Calculated properties

With r2SCAN on r2SCAN+rVV10 geometries, we obtain for a surface Mo atom (bonded to 10 Mo, and to O and C of the adsorbate; 0.1 Å above the adsorbate-free surface's top heavy atom) beside the adsorbed product of the step OMe* → O* + CH3* (earlier: OMe is adsorbed alone) on clean Mo(110) (surface coverage 0.89 nm⁻²) (remark: the product may have lower forms) a Bader charge of Mo (ground state) of 0.53 e and a Bader charge of Mo (with the core hole, counting its charge) of 0.08 e.